Calculated properties

ZrIr2 (Cmmm)
functional: OFR2
calculated bandgap: 0.00 eV
experiment: ZrIr2 (Laves, Fd-3m): band gap = 0 eV (a metal, no gap)

Ir<sub>2</sub>ZnAl (P4/mmm)
functional: r2SCAN+SOC
calculated bandgap: 0.00 eV

HfTi<sub>2</sub>Te<sub>6</sub> (P-31m)
functional: r2SCAN+D3(BJ)
calculated bandgap: 0.00 eV

Hg<sub>2</sub>Zn<sub>2</sub>Se<sub>3</sub>Te (Cm), biaxial ε<sub>∥</sub> = -2.4%, (001) plane
functional: HSE06
calculated bandgap: 0.70 eV

Ga<sub>3</sub>AlPAs<sub>3</sub> (R3m), at 2 gigapascals
functional: B3PW91
calculated bandgap: 2.31 eV

Cs2PdF3Cl (Amm2)
functional: LC-ωPBE
calculated bandgap: 9.85 eV

Ba<sub>2</sub>NCl (R-3m)
functional: DD-RSH-CAM
calculated bandgap: 2.59 eV

Lu2SiSe (R-3m)
functional: HSE06
calculated bandgap: 0.00 eV

Sc<sub>3</sub>In<sub>3</sub>Sn<sub>2</sub>GeAl<sub>3</sub> (P-1)
functional: OFR2
calculated bandgap: 0.00 eV

Mg2SeS (P3m1), 2 + 2 superlattice
functional: PBEsol
calculated bandgap: 2.69 eV

Sr<sub>2</sub>Ag<sub>2</sub>AsPO<sub>8</sub> (Amm2)
functional: HSE06
calculated bandgap: 3.41 eV

Li2NiO2 (P-3m1)
functional: HSE06
calculated bandgap: 4.98 eV

SrSnS<sub>2</sub> (P4/mmm)
functional: r2SCAN
calculated bandgap: 0.16 eV

Be<sub>4</sub>Te<sub>3</sub>O (P-43m)
functional: r2SCAN-L
calculated bandgap: 0.17 eV

Ba<sub>3</sub>Mn<sub>2</sub>O<sub>5</sub> (Immm)
functional: HISS
remark: not the ground state
calculated bandgap: 0.00 eV

BaAg<sub>2</sub>S<sub>2</sub> (P-3m1)
functional: PBEsol
calculated bandgap: 0.87 eV